When LiAgZn2 (space group Fm-3m) is calculated with HSE06, the calculated bandgap energy is 0.00 eV.